Simulation summary

Calculations on a pair made of a substitutional chlorine impurity at the sulfur site and hydrogen in an interstitial position (Cl_S–Hᵢ) in 2H-tungsten disulfide with r²SCAN yield a transition level above valence band (+2/0) of 0.20 eV and a transition level above valence band (0/-1) of 1.02 eV.